1. silicon, Ga-vacancy complex, charge 0, spin 1/2, about Cs symmetry, nucleus: Si with 3 Si at 2.34 to 2.35 Å, with the most spin: DFT-HSE06 (remark: the isotropic part lacks core polarization) Si-29 contact hyperfine constant -307 MHz, axial component b of the ²⁹Si hyperfine tensor (A∥ = a + 2b) -54.9 MHz
2. 4H-silicon carbide, Fe on the Si site, 4H polytype, charge 0, spin 2, on the hexagonal site of Si, about Cs symmetry, nucleus: Si with 4 C at 1.86 to 1.89 Å, 3.09 Å from the atom with the most spin, the higher in isotropic coupling's size of 2 such: r2SCAN on HSE06 geometries (remark: the isotropic part lacks core polarization) Si-29 contact hyperfine constant -6.84 MHz, axial component b of the ²⁹Si hyperfine tensor (A∥ = a + 2b) -0.83 MHz
3. β-silicon nitride, N vacancy adjacent to a H interstitial defect, charge +1, spin 1/2, on the N site with 3 Si at a mean 1.73 Å, about Cs symmetry, nucleus: Si with 1 H at 1.54 Å and 3 N at 1.70 to 1.71 Å, 3.38 Å from the atom with the most spin: r2SCAN on HSE06 geometries (remark: this charge is never the stable one; the isotropic part lacks core polarization) Si-29 contact hyperfine constant -261 MHz, axial component b of the ²⁹Si hyperfine tensor (A∥ = a + 2b) -23.3 MHz